DFT results

r²SCAN gives an O atom (neighbours Ga at 1.94 Å (which has 5 O), Zn at 2.06 Å (4 O), In at 2.25 Å (5 O), In at 2.31 Å (5 O); 2.73 Å from the defect) at an O vacancy holding one H (charge +1; as H on metal; the missing O was bonded to 3 In and 1 Zn; nearest metals Zn at 2.0 Å, In at 2.0 Å, In at 2.7 Å, In at 3.1 Å and Ga at 3.3 Å) in a-InGaZnO4 (cooling rate 3 K/ps) (remark: such values missed their lab check; a learned potential made the glass) a ¹⁷O quadrupole coupling C_Q (eQV_zz/h) of -2.95 MHz and an EFG asymmetry parameter η of 0.63.